BaSnF6 [R-3] by BSE on r2SCAN -> linear dichroism at the F 1s absorption edge 0.70 Mb, redshift of the first fluorine K-edge peak from the conduction band onset by the Bethe-Salpeter equation 3.1 eV
HoBr₂F [No. 63] by BSE on r2SCAN -> linear dichroism at the F 1s absorption edge 2.03 Mb, redshift of the first fluorine K-edge peak from the conduction band onset by the Bethe-Salpeter equation 1.0 eV
LiAsF6·H2O [Imma] by BSE on r2SCAN -> linear dichroism at the F 1s absorption edge 2.96 Mb, redshift of the first fluorine K-edge peak from the conduction band onset by the Bethe-Salpeter equation 4.6 eV
Pr2CF2 [P-3m1] by BSE on r2SCAN -> linear dichroism at the F 1s absorption edge 0.59 Mb, redshift of the first fluorine K-edge peak from the conduction band onset by the Bethe-Salpeter equation -0.3 eV